{"formula": "zirconium disilicide", "sg": "Cmcm, #63", "case": "Nb-for-Si substitution (NbSi), most favorable crystallographically distinct site", "xc": "RPBE on r2SCAN geometries", "remark": "not checked against measurements", "defect formation energy of dissolved Nb, chemical potentials fixed by bulk Nb and bulk Si [eV]": 1.36}
{"formula": "Mo at the Σ7 (321)[-111] symmetric tilt grain boundary in fcc Ir", "case": "one solute atom per 0.83 nm²", "xc": "DFT (r2SCAN)", "remark": "this method missed its lab check", "impurity segregation energy from substitutional solution in bulk iridium, energetically most favourable site (negative if bound) [eV]": -0.01}
{"formula": "hydroxylated h-La2O3(0001) with 10.0 OH/nm²", "case": "reaction O-H* + La(iPrCp)3 → O-La(iPrCp)2* + iPrCpH (first ligand exchange), 1.20 nm² slab cell", "xc": "ωB97M-V//r2SCAN+rVV10", "remark": "not checked against measurements", "ΔE_ads before reaction (negative if bound) [eV]": -2.32, "E(separated products) − E(separated reactants) [eV]": -0.96, "E_rxn at the most stable site found (separated products vs. separated reactants) [eV]": -1.24, "E(adsorbed products) − E(separated reactants), before desorption [eV]": -1.73, "ΔE_des of the gaseous product [eV]": 0.78}
{"formula": "monoclinic zirconium(IV) oxide", "sg": "P21/c, #14", "case": "Ru-for-Zr substitution (RuZr), charge state 0, total spin 1, approximate point group C1", "xc": "r2SCAN on HSE06 geometries", "summed spin population Σρ(O) [electrons]": 0.44, "summed spin population Σρ(Ru) [electrons]": 1.52, "summed spin population Σρ(Zr) [electrons]": 0.03}
{"formula": "4H-carborundum", "sg": "P63mc, #186", "case": "C–Ga defect pair (CSi–GaSi), 4H polytype, charge -1, on the Si site with 4 C at 1.89 to 1.90 Å and the Si site with 4 C at 1.88 to 1.89 Å, atom: Ga with 4 C at 1.98 to 2.03 Å, part of the defect", "xc": "PBEsol ΔSCF on r2SCAN geometries", "remark": "such values missed their lab check, which had only other elements", "Ga 2p XPS chemical shift vs. Ga on the Si site (q = -1) [eV]": -0.03}
{"formula": "gaseous IrH(PF3)2", "case": "name: hydridobis(trifluorophosphine)iridium", "xc": "G0W0@ωB97X-D3(BJ)//ωB97X-D3(BJ)", "remark": "not checked against measurements", "ionization energy of occupied level 13, counted from the highest, degenerate levels grouped [eV]": 22.6, "ionization energy of occupied level 14, counted from the highest, degenerate levels grouped [eV]": 38.3, "ionization energy of occupied level 15, counted from the highest, degenerate levels grouped [eV]": 39.8}
{"formula": "gallium mononitride", "case": "Cd–S defect pair (CdGa–SN), q = 0", "xc": "DFT (r2SCAN)", "Bader charge on a single N atom at 2.6 Å from the defect centre [e]": -1.58, "average Bader charge of 2 N atoms 2.7 Å from the defect center [e]": -1.58, "average Bader charge of 3 Ga atoms 2.8 Å from the defect center [e]": 1.55, "Bader charge on a single Ga atom at 3.3 Å from the defect centre [e]": 1.62, "average Bader charge of 2 Ga atoms 3.8 Å from the defect center [e]": 1.62, "Bader charge on a single N atom at 3.9 Å from the defect centre [e]": -1.61}
{"formula": "isolated slab with 8 metal-atom layers built from bulk P42/nmc Hf0.5Zr0.5O2 in the (112) orientation", "case": "orientation given in the axes of a 3.6 × 3.6 × 5.2 Å cell, Hf planes alternating with Zr planes, 3 HCl per surface, in-plane cell area 37 Å²", "xc": "r2SCAN+rVV10", "remark": "not checked against measurements; it may have no barrier to the lower form; sensitive to the arrangement of H; only metastable; the k-mesh can miss a band edge", "EA (bulk band edge, higher-vacuum-level surface) [eV]": 4.21, "EA (bulk band edge, lower-vacuum-level surface) [eV]": 4.06}